Computed values

Task: estimate the HISS+SOC result for BaPtNi [Imma].
Answer: volume 19.4 Å³ per atom

Q: What does HISS give for TiW3 intermetallic [P4/mmm, No. 123]?
A: The density of states within about 0.2 eV of the Fermi level is 0.596 states/eV per atom and the mean Fermi velocity is 6.291 10⁵ m/s.

Q: What does r2SCAN+rVV10 give for Mo2SSeTe2 [R3m]?
A: The hole mass (harmonic mean over directions) is 1.088 m_e.

Q: What does MS1 give for ZrAs (zirconium arsenide) [R3m, No. 160]?
A: The density of states within about 0.2 eV of the Fermi level is 0.239 states/eV per atom, the mean Fermi velocity is 3.274 10⁵ m/s and the energy relative to the P63/mmc structure is 31.48 meV/atom.

Task: estimate the hybrid DFT (HSE06) result for ZrAuZn2 intermetallic [P4/mmm, No. 123].
Answer: volume 17.6 Å³ per atom

Task: estimate the hybrid DFT (HSE06) result for TaWGe2 (tantalum tungsten germanide) [Pm, No. 6].
Answer: calculated band gap 0.00 eV

Task: estimate the optB88-vdW result for ordered Cs0.5Rb0.5Se [Pmc21, No. 26].
Answer: hole mass (harmonic mean over directions) 0.876 m_e

Task: estimate the DFT (r2SCAN) result for TiMoPd intermetallic [P4/nmm, No. 129] (on the lattice of VMoPd).
Answer: lowest optical phonon at the zone centre (negative if imaginary) 105.4 cm⁻¹